| Compound | System | Method | Remark | ²⁹Si a_iso [MHz] | Anisotropic ²⁹Si hyperfine constant b (A∥ = a + 2b) [MHz] |
|---|---|---|---|---|---|
| Si | complex of interstitial O and a substitutional Se dopant, charge +1, spin 1/2, about Cs symmetry, nucleus: Si with 3 Si at 2.33 to 2.35 Å and 1 Se at 2.59 Å, with the most spin, mean of 2 alike | DD-PBE0 on HSE06 geometries | probably depends on the cell's size; the isotropic part lacks core polarization | -43.9 | -16.6 |
| 4H-SiC | complex of interstitial F and S substituting for C, 4H polytype, charge 0, spin 1/2, on the hexagonal site of C, about Cs symmetry, nucleus: Si with 4 C at 1.88 to 1.92 Å, 5.79 Å from the atom with the most spin | r²SCAN on HSE06 geometries | probably depends on the cell's size; rough, as it's sensitive to the k-mesh; the isotropic part lacks core polarization | -23.2 | -0.62 |